Simulation summary

When CF4 adsorbed on bare Ni(111) (coverage 1.20 per nm², intact) is calculated with r2SCAN+rVV10, the shortest nonbonded distance from adsorbate F to surface Ni is 3.15 Å and the largest change in C-F bond length on adsorption is 0.002 Å.